compound & symmetry & case & method & remark & result & observed \\
\hline
avogadrite (KBF4) & Pnma & (100) face, t_film = 13.0 Å & rev-vdW-DF2 & - & ionization energy 8.11 eV & - \\
Cd2HgTe3 & - & (100)-oriented film, ~14 Å thick ({11-20} of the parent hexagonal lattice) & HISS & - & electron affinity 3.77 eV & - \\
Fe6CoPt2Ni & P4mm & - & LDA & - & DOS within ~0.2 eV of EF 0.861 states/eV per atom; spin polarisation in the vicinity of the Fermi level -52.21 %; largest on-site spin moment 2.940 Bohr magnetons & - \\
TaNb2VC2 & P3m1 & (11-20) face, t_film = 6.1 Å & r2SCAN & - & E_vac − EF 3.34 eV & - \\
Rb2K2Mg4Bi3Sb & I4mm & - & r2SCAN & doubtful & directionally averaged hole effective mass (harmonic mean) 0.482 m_0 & - \\
ScCo2 & P6_3/mmc & (10-10) face, t_film = 8.2 Å & PBEsol & - & net magnetization 0.63 Bohr magnetons per atom & - \\
Cu2SiTe3 & Cm & - & r2SCAN & - & lattice parameter along the a axis 7.265 Å; length of lattice vector b 12.50 Å; lattice constant c 4.231 Å; ρ 5.720 g/cm3; mean NN distance 2.537 Å; average distance from Si to its 4 nearest neighbors 2.584 Å & Cu2SiTe3 (cubic): density 5.47 g/cm³ (possibly tetragonal) \\
Ca2W2N5 & C2/m & - & PBEsol & - & DOS within ~0.2 eV of EF 0.188 states/eV per atom; Voigt–Reuss–Hill shear modulus 52.16 GPa; VRH Young's modulus 138.4 GPa; Voigt-Reuss-Hill Poisson ratio ν_VRH 0.327; polycrystalline longitudinal sound velocity 5.513 km/s; transverse sound velocity vt of the polycrystalline aggregate 2.798 km/s & - \\
Ta4W5 & I4/mmm & - & r2SCAN & - & ρ 18.14 g/cm3; mean NN distance 2.759 Å; lattice parameter along the a axis 9.673 Å; lattice constant c 3.214 Å; average distance from Ta to its 14 nearest neighbors 2.989 Å & - \\
TaRuB & Pmma & Nb substituting for Ta (11-fold site), 1 in 12 & r2SCAN & doubtful: the cells may differ in a second way, such as a distortion that only some of them made, so their differences needn't come from the stated change & lattice parameter along the a axis 10.79 Å; length of lattice vector b 3.204 Å; lattice constant c 6.304 Å; ⟨d⟩ from the doped site to its 11 NNs 2.641 Å; relative change in mean atomic volume 0.099 % & - \\
MgAg2MnO4 & P2/m & neutral Mn vacancy, 32-atom cell & r2SCAN & - & average outward relaxation of the first-neighbor shell around the defect 0.352 Å; maximum host-atom displacement 0.400 Å & - \\
PtPd8As2 & C2/m & (110) face, t_film = 7.7 Å & MACE-MPA-0 (machine-learned potential) & - & surface energy σ 1.23 J/m^2 & - \\